crystal; space group; case; method; remark; calculated bandgap [eV]
MnInScSe3; Cmcm, No. 63; (1 1 0) surface, d_slab = 3.7 Å; HSE06; "not the ground state; doubtful"; 1.30
Cu7Ag3; P4mm, No. 99; (1 1 0) surface, d_slab = 5.8 Å; PBEsol; -; 0.00
SnTi2O6; P-31m, No. 162; (11-20) surface, d_slab = 10.0 Å; HISS+SOC; -; 4.71
LaRuIrP2; P4/nmm; (100) surface, 4.2 Å film; HSE06; -; 0.00
HgVO3; P-1; sheet, 2 layers; LDA; -; 2.14
Ga2AlTe3; C2/m; -; r2SCANh; -; 2.01
MnCaSb2; P4/nmm, No. 129; (1 0 0) surface, d_slab = 4.3 Å; HSE06; not the ground state; 0.00
HfCaO3; R-3, No. 148; -; HSEsol; -; 6.56
CuSO4; P-42c, No. 112; (1 0 1) surface, d_slab = 7.9 Å; HSE06; -; 3.37
CaMgLaAg; P4mm; -; HISS+SOC; -; 0.00
ZnAgNiLa2; P21/m, No. 11; (0 1 0) surface, d_slab = 6.7 Å; PBEsol+DMFT; -; 0.00
MoBaSbO6; P312, No. 149; (11-20) surface, d_slab = 10.8 Å; PBEsol; doubtful: the cells may differ in a second way, such as a distortion that only some of them made, so their differences needn't come from the stated change; 1.88